{"compound": "clean molybdenum (110) versus OH-terminated amorphous HfO2 (6.7 OH/nm²)", "system": "initial uptake of MoO2Cl2 after the inhibitor 3-hexyne (100 Pa; a layer with a one-molecule gap in each cell wherever it stays), precursor partial pressure 10 Pa", "method": "transition-state theory on r2SCAN+rVV10 (no better than guessing on published processes)", "remark": "this method missed its lab check on sticking probabilities; first steps on ideal surfaces, not a film's selectivity; one patch of a glass that a learned potential made; this approach missed its lab check on selectivity; uptake on Mo(110) may be too high", "log10 of the uptake rate on Mo(110) over that on HfO2 (250 °C)": 0.0, "log10 of the uptake rate on Mo(110) over that on HfO2 (400 °C)": 0.0, "log10 of the uptake rate on Mo(110) over that on HfO2 (550 °C)": 0.0}